First-principles data

formula & symmetry & system & functional & computed VBM–CBM gap [eV] \\
\hline
MgYGe & I4/mmm & (001) surface plane, 22.7 Å film & WC & 0.00 \\